Computed values

compound  case  functional  remark  ²H quadrupole coupling constant C_Q [MHz]  quadrupolar asymmetry parameter η_Q
a-InGaZnO4 (cooling rate 3 K/ps)  H atom (of a hydroxyl; nearest O at 0.969 and 2.08 Å; its O has Ga at 1.97 Å (which has 4 O), In at 2.19 Å (6 O)) at interstitial H (charge -1; as a hydroxyl; nearest metals Ga at 2.4 Å, Ga at 2.5 Å, Zn at 2.5 Å, Ga at 2.8 Å and In at 2.8 Å)  DFT (r2SCAN)  such values missed their lab check, which had only other elements; a learned potential made the glass; the structure isn't a minimum in HSE06; metals trap two of the electrons, and in HSE06 such forms are almost never as stable as charge +1; includes a lasting rearrangement of the glass  0.282  0.04
a-InGaZnO (In:Ga:Zn = 1:1:2)  H atom (of a hydroxyl; nearest O at 0.991 and 1.62 Å; its O has Zn at 1.93 Å (which has 4 O), Ga at 1.99 Å (5 O)) at interstitial H (charge -1; as a hydroxyl; nearest metals Zn at 2.3 Å, Zn at 2.3 Å, Ga at 2.5 Å, Ga at 2.8 Å and In at 3.0 Å)  DFT (r2SCAN)  such values missed their lab check, which had only other elements; a learned potential made the glass; metals trap two of the electrons, and in HSE06 such forms are almost never as stable as charge +1  0.207  0.05